{"formula": "AlSc", "sg": "#221", "case": "antisite disorder, S = 0.75 on a scale from 0 (random) to 1 (ordered), ferromagnetic start, no lattice vibrations, directional average", "xc": "r2SCAN + Kubo-Greenwood on PBEsol geometries", "remark": "not checked against measurements; this functional tends to overestimate metals' moments; relaxed without spin", "residual resistivity of one spin channel alone (spin parallel to the starting moments) [μΩ cm]": 330, "residual resistivity of one spin channel alone (spin antiparallel to the starting moments) [μΩ cm]": 300}